Calculated properties

| crystal | space group | system | functional | result |
|---|---|---|---|---|
| Al$_{3}$CdGe$_{2}$La$_{3}$ | P$\bar{6}$2m, #189 | - | PET-MAD-S 1.6 (machine-learned potential) | elastic constant C$_{44}$ 45.05 GPa; Voigt-Reuss-Hill Poisson ratio ν$_{VRH}$ 0.322; longitudinal sound velocity v$_{l}$ (polycrystalline) 4.199 km/s; transverse wave speed c$_{T}$ in a polycrystalline solid 2.152 km/s; elastic-constant Debye temperature T$_{D}$ 249.1 K |
| B$_{2}$PbSe$_{4}$ | I422, #97 | - | PET-OMAD-S (machine-learned potential) | E$_{form}$ -0.23 eV atom⁻¹ |
| GeIrRu$_{3}$Si$_{3}$ | R3, #146 | - | PBEsol | volume 13.3 Å³ per atom |
| B4 zinc oxide | - | ε_[1$\bar{1}$00] = +0.5%, uniaxial | HISS | lowest zone-center optical phonon frequency (negative if imaginary) 103.7 cm⁻¹ |